Calculated properties

r²SCAN+rVV10 run on wurtzite-structure Zn0.67Mg0.33O with 4.17% cation-site occupancy by germanium and 4.17% charge-compensating metal-site vacancies, no applied stress, one SQS realization with cell contents Zn28Mg16Ge2O48, uniformly poled (one domain) finished: clamped-ion piezoelectric constant e33 = -0.42 C m⁻², e33 (internal-strain contribution) = 2.02 C m⁻², clamped-ion elastic constant C33 = 286 GPa
r²SCAN+rVV10 run on Hf0.5Zr0.5O2:(Mg,W) in the polar Pca2₁ phase, on 6.25% and 6.25% of cation sites respectively, at zero stress, single quasirandom Hf14Zr14Mg2W2O64 supercell without domain walls, tensor axes: 1 long axis, 3 along P (P = 0 in fluorite) finished: clamped-ion piezoelectric constant e33 = 0.62 C m⁻², e33 (internal-strain contribution) = -2.22 C m⁻², clamped-ion elastic constant C33 = 441 GPa
r²SCAN+rVV10 run on Hf0.5Zr0.5O2:(La,Ta) in the polar Pca2₁ phase, on 6.25% and 6.25% of cation sites respectively, (001)-oriented film, ε = +2% (biaxial), one Hf14Zr14La2Ta2O64 special quasirandom structure, monodomain, x1 along the long cell axis, x3 along P referenced to fluorite finished: clamped-ion piezoelectric constant e33 = 0.59 C m⁻², e33 (internal-strain contribution) = -3.08 C m⁻², clamped-ion elastic constant C33 = 414 GPa